With r2SCAN, we obtain for MgPd4Ga2Al in R-3m a states at the Fermi level of 0.30 per eV per atom. Calculations on Ti6NbRh5 in Immm with r2SCAN yield a resistivity times mean free path along worst axis of 22.4 ×10⁻¹⁶ Ω m². Calculations on orthorhombic Ni2CaAsN in Cmcm with r2SCAN yield a formation energy of -0.59 eV per atom. Calculations on orthorhombic Cs2CN2 in Immm with r²SCAN+rVV10 yield a distance to the next valence band of 0.39 eV.